DFT results

When Mg at the Σ9 (221)[1-10] symmetric tilt grain boundary in fcc Ir (substituting for Ir 1.7 Å from the boundary plane, one solute atom per 0.89 nm²) is calculated with r2SCAN (remark: this method missed its lab check), the segregation energy from a substitutional site in bulk Ir (negative if bound) is -0.04 eV.